{"compound": "In2NAs", "space_group": "P3m1", "method": "r²SCAN", "volume per atom [Å^3/atom]": 22.3}
{"compound": "Ag2W2NbAl3", "space_group": "Pmm2", "system": "at 3 gigapascals", "method": "HSE", "calculated band gap Eg [eV]": 0.00}
{"compound": "Pd2Mo", "space_group": "I4/mmm", "method": "AM05", "near-Fermi-level density of states (DOS, window half-width ≈ 0.4 eV) [states/eV per atom]": 0.747}
{"compound": "C7H5P", "space_group": "Pc", "method": "B1WC", "calculated band gap Eg [eV]": 3.93}
{"compound": "NiO2", "space_group": "I41/amd", "method": "LDA", "remark": "doubtful: it includes the strain energy of another functional's geometry", "ΔHf [eV/atom]": -0.81}
{"compound": "MnS", "space_group": "P63mc", "system": "on the lattice of MgS", "method": "HSE", "calculated band gap Eg [eV]": 2.25}
{"compound": "PbCu4GeS4Se2", "space_group": "Cm", "method": "GGA-PBEsol", "ΔHf [eV/atom]": -0.27}
{"compound": "NbBiBa2O6", "space_group": "C2/m", "method": "r²SCAN", "remark": "doubtful", "hole eff. mass (directional harmonic avg.) [m0]": 0.390}